First-principles data

1. Si-Sn bond breaking by F⁻(aq) in SiGeSn modeled as a SiF3-SnH3 cluster, 3 further explicit waters, etchant at 1 mol/L, associative path: LC-ωPBE-D3(BJ)/SMD//B3LYP-D4 (remark: this method missed its lab check) ΔG of the first intermediate (adduct) vs. separated reactants at 25 °C -14.9 kJ mol⁻¹, ΔG‡(TS2) with respect to the separated reactants for Si–O bond formation at 25 °C 3.6 kJ mol⁻¹, ΔG(separated reactants → adduct Int2) at 25 °C -9.2 kJ mol⁻¹, TS3 free energy vs. free reactants (Si-Sn bond rupture, 25 °C) 16.8 kJ mol⁻¹, Gibbs free energy change ΔG from the free reactants to the 3rd intermediate (bond broken, central atom bearing a new group) at 25 °C 2.9 kJ mol⁻¹, free energy of TS4 (2 hydrogen transfers) relative to the isolated reactants at 25 °C 1.6 kJ mol⁻¹
2. Si–N bond cleavage in Si(NH2)2(OH)-NH2 (silicon nitride cluster model) via acid hydrolysis with aqueous H3O⁺, 3 further explicit waters, etchant at 1 mol/L, associative path: DLPNO-CCSD(T)/CBS//B3LYP-D4 plus ωB97M-V/SMD solvation (remark: this method missed its lab check; a structure keeps a stray imaginary mode) ΔG of the first intermediate (adduct) vs. separated reactants at 25 °C -24.1 kJ mol⁻¹